First-principles data

Formula	Space group	Theory	Optical reflectivity R at 450 nm [%]	Optical reflectivity R at 550 nm [%]	Optical reflectivity R at 633 nm [%]	Optical reflectivity R at 650 nm [%]
monoclinic Ca2Au2Al	C2/m, No. 12	r2SCAN	57	64	67	68
cubic TaNbCr4	F-43m, No. 216	r2SCAN	65	65	65	64